Calculated properties

wurtzite GaN containing 33.3 at.% lutetium relative to total cations ((0001) film, +3% biaxial strain, one Ga$_{32}$Lu$_{16}$N$_{48}$ SQS, lowest-barrier unconstrained switching path found, 48 f.u.) was studied in HSE06 on r²SCAN+rVV10 geometries (remark: not checked against measurements), where its polarization reversal barrier equals 57.0 meV per formula unit.